Calculated properties

crystal  case  method  remark  result
[Zr(C₃H₂O₄)(OH)₂(H₂O)₃] species in an aqueous medium  distorted pentagonal bipyramidal, singlet, ligand bound by 2 carboxyl O; ligand, in any protonation state: malonate  B3LYP-D4/C-PCM with no outer waters  -  highest ν_harm 3830 cm-1
gas-phase dissociation n-C3F7OCF=CF2 → CF3CF2CFOCFCF2 + F  parent molecule: perfluoro(propyl vinyl ether)  PBE0-D3(BJ)//ωB97X-D3(BJ)  not checked against measurements  bond dissociation energy at 0 K 4.97 eV
H_fcc/Ru(0001) at θ_H = 1  N atom (in C7H20NSi, which has no bond to the surface; bonded to H, 2 C and Si) of reacted SiMe3(NEt2) (turned into C7H20NSi (with H from the slab, with no bond to the surface)), coverage 0.99 per nm²  PBEsol ΔSCF on r2SCAN+rVV10 geometries  its lab check passed, but had no case like this; other products may be lower; the hole is probably overscreened in this small cell; a charge-transfer final state, so the main line may lie higher  Fermi-referenced N 1s XPS binding energy calibrated to a single measured peak 401.70 eV
Pt(111) with 3.7 F per nm² on its terrace  etch step *PtF2 + *F → PtF3(g) (the Pt is an adatom, and takes F from the terrace), 1.07 nm² cell  rev-vdW-DF2//r2SCAN+rVV10  not checked against measurements; its electronic state is in doubt  forward activation energy 0.74 eV; reverse barrier from the adsorbed products 1.04 eV